First-principles data

CuInAg in I4mm, no. 107, at the lattice parameters of CuInSn / DFT (LDA) / D(E) averaged from about 0.2 eV below to about 0.2 eV above EF: 0.347 states/eV per atom
TaW2S5Se, 2D sheet / WC / D(E) averaged from about 0.2 eV below to about 0.2 eV above EF: 0.325 states/eV per atom
TiCr3S6 in R3, no. 146 / rev-vdW-DF2+U (remark: doubtful) / D(E) averaged from about 0.2 eV below to about 0.2 eV above EF: 0.368 states/eV per atom / spin polarisation near the Fermi level: -86.47 % / max. atomic spin moment ms: 3.014 Bohr magnetons
ZrNi in Pm-3m / DFT-PBE / D(E) averaged from about 0.2 eV below to about 0.2 eV above EF: 1.159 states/eV per atom / average Fermi velocity: 4.267 10⁵ m/s
YNbSe2Te2 in P-6m2 / rev-vdW-DF2 (remark: doubtful) / D(E) averaged from about 0.2 eV below to about 0.2 eV above EF: 0.993 states/eV per atom
PtPdGe2 in Pmn21, no. 31, +1% [100] uniaxial strain / DFT-PBE / D(E) averaged from about 0.2 eV below to about 0.2 eV above EF: 0.285 states/eV per atom / strain-induced change in total energy: 0.579 meV atom⁻¹ / axial stress under uniaxial loading (tensile positive): 0.944 GPa
ZrSnSe4, sheet / revPBE / D(E) averaged from about 0.2 eV below to about 0.2 eV above EF: 0.227 states/eV per atom
La2Ag4TlCd in P4/mmm, no. 123 / WC+SOC / D(E) averaged from about 0.2 eV below to about 0.2 eV above EF: 0.695 states/eV per atom